With LDA on r2SCAN+rVV10 geometries, we obtain for an unsupported (101) thin film of polar orthorhombic HfO2 (space group Pmn21) with a thickness of 6 metal-atom layers (indexed with a = 3.4 Å, b = 5.1 Å, c = 3.8 Å, 1 × (adsorbed F⁻ on the P+ face, F_O on the P− face) per 26 Å² cell) (remark: not checked against measurements; it may have no barrier to the lower form; only metastable) a vacuum level (VL) offset of the +P face with respect to the −P face of -0.02 eV.
With rev-vdW-DF2, we obtain for NH2(a) → NH(a) + H(a) on the Mo(110) facet (remark: not checked against measurements) a reaction energy relative to isolated adsorbed species, without coadsorbate interactions of -0.92 eV.
With r2SCAN+rVV10, we obtain for a 6-atom Cu cluster on Al(111) (lowest heaped or upright form) a minimum Cu–Cu distance within the cluster of 2.32 Å, a shortest adsorbate–Al(surface) distance of 2.36 Å, a net spin magnetization of the cluster by Hirshfeld partitioning of 0.0 μB and an E_adh (vs. isolated cluster at its as-adsorbed geometry, positive if bound) of 9.54 eV.
With TASK, we obtain for H_i point defect near the interface of a-Al2O3 on a-InGaZnO4 (distance to interface 1 = 2.1 Å, in a-InGaZnO4, CN(O) = 1 at q = +1, CN(Zn) = 1 at q = -1) (remark: one site in one model; one charge is only metastable; the same calculation in HSE06 missed its lab check) a trap energy ET − EV for the +1/0 transition, with respect to the a-InGaZnO4 valence band of 5.39 eV and a trap energy ET − EV for the +1/-1 transition, with respect to the a-InGaZnO4 valence band of 3.08 eV.
Calculations on P21/c Hf0.5Zr0.5O2 co-doped with 6.25% Al and 3.12% Ce on the cation sublattice, charge-compensated by vacancies on 1.56% of O sites (cell and ions relaxed to zero stress, single Zr15Hf14Al2CeO63 SQS cell) with r2SCAN+rVV10 yield a mean Born dynamical charge of Al of 3.39 e, a mean Born dynamical charge of Hf of 5.15 e, a mean Born dynamical charge of Zr of 5.23 e, a mean Born dynamical charge of Ce of 5.48 e and a mean Born dynamical charge of O of -2.58 e.
Calculations on the point defect Ge_Si in diamond cubic Si (energetically preferred configuration in each charge state) with r²SCAN yield a principal value of the isotropic elastic dipole tensor, P, for q = 0 (positive = expansive) of 1.3 eV.
With scalar-relativistic MP2, we obtain for an isolated pair of neutral S and Fe atoms (lowest electronic state found, relative to the separate atoms) (remark: not checked against measurements) a potential energy of interaction with the atoms 1.1 Å apart of 32.92 eV, a potential energy of interaction with the atoms 1.4 Å apart of 5.635 eV, a potential energy of interaction with the atoms 1.5 Å apart of 2.455 eV, a potential energy of interaction with the atoms 1.6 Å apart of -0.010 eV and a potential energy of interaction with the atoms 1.8 Å apart of -2.277 eV.
Calculations on the gas-phase reaction ScFCl2 → ScCl2 + F with CCSD(T)//PBE0-D3(BJ) (remark: not checked against measurements) yield a BDE_298 of 655.0 kJ mol⁻¹.